DFT-HSE06 predicts that S_O–W_Hf in monoclinic HfO2 (charge +1, spin 1/2, on the O site with 4 Hf at a mean 2.20 Å, about C1 symmetry, nucleus: Hf with 7 O at 2.05 to 2.24 Å, 3.42 Å from the atom with the most spin) (remark: hardly checked against measurements for such a metal; the isotropic part lacks core polarization) has an isotropic ¹⁷⁷Hf hyperfine coupling a of 23.7 MHz and an axial ¹⁷⁷Hf hyperfine coupling b (A∥ = a + 2b) of 0.93 MHz.

DD-PBE0 on HSE06 geometries gives La_Zr–W_Hf in HfO4Zr [Pc] (polar orthorhombic phase, Hf and Zr in alternate (001) planes, charge -1, spin 1, about C1 symmetry, nucleus: Hf with 7 O at 2.02 to 2.26 Å, 3.47 Å from the atom with the most spin) (remark: hardly checked against measurements for such a metal; the isotropic part lacks core polarization) an isotropic ¹⁷⁷Hf hyperfine coupling a of 5.63 MHz and an axial ¹⁷⁷Hf hyperfine coupling b (A∥ = a + 2b) of 0.26 MHz.